LDA + Kubo-Greenwood on PBEsol geometries run on TiSi2 (Fddd), randomly placed C atoms on Si sites, 11.9 per 100 lattice sites, or 18% of the Si sites, atoms at rest, averaged over directions (remark: not checked against measurements; the lattice partly rebuilt itself on relaxing) finished: residual resistivity = 165 μΩ cm, residual resistivity per defect concentration = 14 μΩ cm per % of sites
ωB97X-D3(BJ) run on intermediate complex in the ligand exchange Ti(CH3)Cl3 + AlH3 → TiH(CH3)Cl2 + AlH2Cl in the gas phase, singlet state, old and new bonds both present finished: Ti-Cl distance (bond that the reaction breaks) = 2.45 Å, Ti-Cl Mayer bond order (bond that the reaction breaks) = 0.58, Al-H distance (bond that the reaction breaks) = 1.70 Å, Al-H Mayer bond order (bond that the reaction breaks) = 0.42, Ti-H distance (bond that the reaction forms) = 1.80 Å, Ti-H Mayer bond order (bond that the reaction forms) = 0.52
r2SCAN ΔSCF on HSE06 geometries run on Hf0.5Zr0.5O2/SiO2 on Si(001), Si atom (bonded to 4 O at 1.62 to 1.64 Å; 1.8 Å into the amorphous SiO2 from the Si/SiO2 interface at the channel's upper face) in a stack (remark: atoms' shifts narrowly missed their lab check; one small model of the interface; the frozen core made Si's shifts 12% too large in test molecules; includes this model's interface dipole) finished: core-level Si 2p binding-energy shift (relative to the mean line inside the Si) = 3.79 eV
PBE0-D3(BJ)//ωB97X-D3(BJ) run on Co(C2H4)⁻ formation from gaseous Co(C2H4)2 by electron-induced dipolar dissociation with loss of C2H4⁺ (remark: not checked against measurements; a ground state's spin is unsure) finished: thermochemical threshold energy at 0 K = 11.54 eV
RPBE on r2SCAN geometries run on H/Si(110) with one H atop every surface Si atom, recoil ejection of SiH from the surface, kick 50° from the outward normal at a random open azimuth to the group SiH as a whole, which has 3 Si-Si bonds to the surface and whose Si lies 1.22 Å below the highest atom, 1.25 nm² cell at 0 K (remark: the same calculation in r2SCAN missed its lab check on differences between elements' cohesive energies) finished: frozen-atom removal energy (to take neutral SiH far away with every atom frozen) = 6.56 eV
DFT (r2SCAN) run on amorphous In-Zn oxide (In:Zn = 1:1), Zn atom (bonded to 4 O; 3.80 Å from the defect) at interstitial H (charge -1; as H on metal; nearest metals In at 1.7 Å, In at 1.9 Å, In at 2.7 Å, In at 2.8 Å and In at 3.4 Å) (remark: not checked against measurements; a learned potential made the glass; usually not the lowest form at this charge; without the cell's charged background, about 0.2 eV higher per unit of positive charge; with the core hole its sign may differ) finished: initial-state Zn 1s binding-energy shift (relative to its element's mean in the defect-free film) = 0.33 eV, initial-state Zn 1s binding-energy shift (relative to the same atom without the defect) = -0.01 eV
DFT (r2SCAN) run on amorphous In-Ga-Zn-O (In:Ga:Zn = 1:4:1), Ga atom (bonded to 4 O; to 5 O without the defect; 2.28 Å from the defect) at an O vacancy (charge +2; the missing O was bonded to 3 Ga; nearest metals Ga at 1.8 Å, Ga at 2.1 Å, Ga at 2.3 Å, In at 2.8 Å and Ga at 3.3 Å) (remark: such values missed their lab check; a learned potential made the glass; includes a lasting rearrangement of the glass) finished: quadrupole coupling C_Q of ⁷¹Ga = 17.7 MHz, field-gradient asymmetry η = 0.64
r2SCAN+rVV10 on r2SCAN geometries run on amorphous SiO2 with 4.1 Si-CH3 per nm², recoil ejection of H from the surface, outermost H coordinated to 1 C of the surface, kicked straight out along the normal, lateral cell area 1.45 nm², 0 K (remark: not checked against measurements; a learned potential made the glass) finished: frozen-atom removal energy (to take neutral H far away with every atom frozen) = 4.82 eV
r2SCAN+rVV10 run on amorphous AlF3 (a-AlF3), reaction Al* + 3 F* + 3 Hhfac(g) → Al vacancy + Al(hfac)3(g) + 3 HF(g) at a top Al atom (originally bonded to 5 F), 1.39 nm² surface cell (remark: this method missed its lab check on which materials etch; one site of one small amorphous model) finished: overall reaction energy per atom removed = 2.84 eV
HSE06 on r2SCAN geometries run on Ga-Zn-O in the amorphous phase (Ga:Zn at. ratio 1:2), Zn atom (bonded to 4 O; 2.87 Å from the defect) at an O vacancy holding one H (charge +1; as H on metal; the missing O was bonded to 2 Ga and 1 Zn; nearest metals Ga at 1.7 Å, Zn at 2.9 Å, Ga at 3.0 Å, Zn at 3.4 Å and Zn at 3.4 Å) (remark: such values missed their lab check; a learned potential made the glass; the sign means little, as η is near 1) finished: quadrupole coupling C_Q of ⁶⁷Zn = 10.0 MHz
r2SCAN-D4/SMD//B3LYP-D4 with no outer waters run on the aqueous conversion of [V(H2O)6]³⁺ (octahedral, triplet) to [V(H2O)7]³⁺ (capped octahedral, triplet), balanced by liquid water (remark: not checked against measurements) finished: standard Gibbs energy change at 25 °C = 25.1 kJ/mol
LC-ωPBE-D3(BJ)/SMD//B3LYP-D4 run on HF + Si(NH2)3(NHSiH3) → NH3 + SiF(NH2)2(NHSiH3) (in water), purely implicit solvation in pure water, undissociated molecules at 1 M (remark: checked against only a few measurements; the continuum hydrates HF too weakly) finished: Gibbs energy of reaction at 25 °C = -90.7 kJ/mol
CCSD(T)//ωB97X-D3(BJ) run on the gas-phase ion-pair formation e⁻ + CHFBrI → CHBrI⁺ + F⁻ + e⁻ (remark: not checked against measurements) finished: thermochemical threshold energy at 0 K = 9.03 eV
RPBE//rev-vdW-DF2 run on SiIN(C(CH3)(NCH(CH3)2))(CH(CH3)2)* → iPr-amd* + SiI* on the Ni-terminated δ-Ni2Si(100) surface (axes b < a < c), iPr-amd: N,N'-diisopropylacetamidinate (remark: the surface itself rearranges; the barrier may be too low, as DFT didn't follow the whole path) finished: activation barrier from the adsorbed reactant = 0.80 eV
optB88-vdW//rev-vdW-DF2 run on NH3 on Si-terminated NbSi2(10-12) (remark: the same calculation in rev-vdW-DF2 missed its lab check on binding energies) finished: harmonic free energy of adsorption at 10 Pa (200 °C) = 0.30 eV, harmonic free energy of adsorption at 10 Pa (300 °C) = 0.53 eV, harmonic free energy of adsorption at 10 Pa (400 °C) = 0.75 eV
r2SCAN+rVV10 run on unsupported 8-cation-layer (101) slab cleaved from ferroelectric o-HfO2 (Pca21), c-axis polarization, NH-for-O substitution on both sides of the slab (3 per side, cell area 36 Å²) (remark: not checked against measurements; it may have no barrier to the lower form; only metastable) finished: spacing between cation layers 7 and 8 (counted from the polarization's positive face) = 1.601 Å